At the DFT (r2SCAN) level, RuSi (P21/c) shows a mean distance from the Ru site to its 13 nearest neighbours of 2.697 Å.